Formula & Space group & Method & ΔH_f [eV atom⁻¹] & lab value \\
\hline
Be2PdS3 & P42/mmc & HSE06 & -0.97 & - \\
UCo3B2 & No. 191 & r2SCAN & -0.35 & - \\
NaPtSi & Pnma & r2SCAN+rVV10 & -0.58 & - \\
Zr2CS MAX phase & No. 194 & r2SCAN & -1.55 & - \\
FrUTaO6 & No. 4 & r2SCAN & -3.08 & - \\
BaAl2 & P6/mmm & r2SCAN & -0.26 & - \\
LiMg2Zr & P-6m2 & r2SCAN & 0.04 & - \\
MgTi2N2 & P-3m1 & r2SCAN & -1.21 & - \\
LiAlSi2O6 & No. 4 & r2SCAN & -3.02 & LiAlSi2O6 (α-spodumene, C2/c): formation enthalpy -3053.5 kJ/mol (298.15 K) \\
β-GaSe & No. 194 & HSE06 & -0.70 & GaSe (phase not stated): formation enthalpy -146.4 kJ/mol (298 K) \\
TaHS2 & No. 194 & rev-vdW-DF2 & -0.94 & - \\
RaNbVN4 & No. 107 & r2SCAN & -1.11 & - \\
BeSnF4 & No. 20 & r2SCAN & -2.93 & - \\
Rb4BaSb2 & No. 166 & r2SCAN+rVV10 & -0.63 & - \\
TiIrBi & No. 216 & r2SCAN+D4 & -0.56 & - \\
NaSbTe2 & No. 141 & r2SCAN+rVV10 & -0.50 & - \\
AlBr2O4(ClO2) & No. 5 & r2SCAN & -0.50 & - \\
Li4SrBi2Te & No. 123 & r2SCAN+rVV10 & -0.88 & - \\
Ba4AgPbP & No. 123 & r2SCAN & -0.74 & - \\
NaAcS2 & No. 194 & r2SCAN & -2.07 & - \\
SbBO4 & No. 141 & r2SCAN & -1.79 & - \\
RbSb(PF6)F3 & No. 160 & r2SCAN & -2.81 & - \\
SnO2 & No. 87 & r2SCAN & -1.76 & SnO2 (tetragonal, P42/mnm): formation enthalpy -580.7 kJ/mol (298 K) \\
double perovskite Sr2LuBiO6 & - & r2SCAN & -2.67 & - \\
K3InP2 & No. 72 & r2SCAN+rVV10 & -0.53 & - \\
Na2TiS3 & No. 44 & r2SCAN+rVV10 & -1.49 & - \\
LaPd2Al3 & No. 191 & r2SCAN & -0.88 & - \\
TaRu3B & Pm-3m & r2SCAN & -0.34 & - \\
Na3Au & No. 225 & r2SCAN & -0.17 & - \\
Rb2HfGe3O9 & P63/m & r2SCAN & -2.33 & - \\
MgNbNi2Sb2 & No. 115 & r2SCAN & -0.40 & - \\
Ga2Al3Ge4 & P-3m1 & r2SCAN & 0.29 & - \\